Task: estimate the PET-OMAD-S (machine-learned potential) result for BeAs2 (space group C2/c, no. 15) (external pressure of 4 GPa).
Answer: volume 17.8 Å³/atom

Task: estimate the WC result for Ni2SSe (space group P42/mcm, no. 132).
Answer: volume 16.9 Å³/atom

Task: estimate the DFT-PBEsol result for AlCo5 (space group P-62m, no. 189).
Answer: volume 10.7 Å³/atom

Q: What does DFT (LDA) give for SiSn (space group Cm, no. 8)?
A: The volume is 28.0 Å³/atom.